Task: estimate the hybrid DFT (HSE06) result for an adatom of H on free-standing monolayer MoS2 (2H) under 4% biaxial tension.
Answer: equilibrium charge state at midgap 1 e, upper limit of the stable charge-state range 1 e and lower end of the range of stable charges 0.00 e